SiCl3 adsorbed on Si-terminated Mo3Si(110) precovered with 14.8 F per nm², 1.35 nm² cell
functional: RPBE//rev-vdW-DF2
remark: the same calculation in rev-vdW-DF2 missed its lab check on clean surfaces; the surface itself rearranges; the layer rearranges into a higher form than its reference, and a lower one may exist; the layer has a lower arrangement that the search missed; may include a further rebuilding of the surface
formation energy (against HCl(g), SiH4(g) and H2(g)): -0.62 eV
change in adsorption energy from the clean surface (positive if weaker): 1.94 eV